InAl$_{3}$As$_{4}$ (P$\bar{4}$3m, No. 215) / GW (G₀W₀@PBE) / calculated band gap: 2.0 eV
Cs4Si2As3P (Cm) / DFT (PBEsol) / calculated band gap: 1.1 eV